Computed values

Crystal; Space group; Case; Theory; Remark; Result
FeIr8(100) slab; I4/mmm; 8.1 Å film; PBEsol+DMFT; -; "largest lasting moment of a d shell in the paramagnet 1.534 μB; largest instantaneous moment of a d shell 2.312 μB; mass enhancement of the quasiparticles 1.520"
ZrTiV3Ir; R3m; -; r²SCAN+SOC; -; "density of states within about 0.4 eV of the Fermi level 0.726 states/eV per atom; energy of mixing from Zr2V3Ir and Ti2V3Ir in the R-3m structure 8.356 meV/atom"
Bi2PbSnO6; R3; -; MACE-MPA-0 (machine-learned potential); -; volume 16.4 Å³/atom
VIr3; Pm-3m; In on the Ir site, 1 in 24; optB88-vdW; doubtful: it includes the strain energy of another functional's geometry; substitution energy 1.44 eV
ordered HfS0.5Se1.5; P2/m; ultrathin sheet, 1 layer; MS-PBEl; doubtful: it includes the strain energy of another functional's geometry; energy of formation -1.41 eV/atom
Pd4Ag(001) slab; Immm; 13.8 Å film; PBEsol; -; density of states within about 0.2 eV of the Fermi level 1.800 states/eV per atom
1T-TaS2; -; Cr on the Ta site, 1 in 9; rVV10; -; "density of states within about 0.4 eV of the Fermi level 0.451 states/eV per atom; spin polarisation near the Fermi level -6.39 %; net spin moment of the cell 2.239 μB; largest spin moment on one atom 2.320 μB"
WMoVSe6; Cm; sheet, 2 layers; r²SCAN+D3(BJ); -; net moment 0.11 μB/atom